Simulation summary

1. hydrogen interstitial close to the amorphous Al2O3/amorphous SiO2 interface, d = 2.1 Å from interface 1 into a-Al2O3, bonding: 1 O (q = +1), 2 Al (q = -1): TASK (remark: one site in one model; shallow levels aren't counted; its depth differs with its charge) stable charge with the Fermi level at the VBM of amorphous Al2O3 1 e, stable charge with the Fermi level at the CBM of amorphous Al2O3 -1 e